crystal & space group & functional & remark & phonon-limited resistivity at 300 K [μΩ cm] \\
\hline
rhombohedral YTi3Al8 intermetallic & #160 & DFT (r2SCAN) & doubtful & 46.8 \\
orthorhombic scandium molybdenum boride ScMoB2 & #38 & DFT (r2SCAN) & - & 16.0 \\
AuSn2Sb & R-3m & DFT (PBEsol) & - & 13.8 \\
cubic VMo3 intermetallic & #225 & DFT (PBEsol) & doubtful: two programs disagree under PBEsol & 4.8 \\
SrCaPt2Ga4 & Amm2 & DFT (PBEsol) & - & 27.8 \\
orthorhombic Li3Ag intermetallic & #65 & DFT (PBEsol) & - & 10.8 \\
orthorhombic WPt intermetallic & #51 & DFT (r2SCAN) & - & 16.2 \\
monoclinic TaTiGe2Si2 & #12 & DFT (PBEsol) & - & 18.5 \\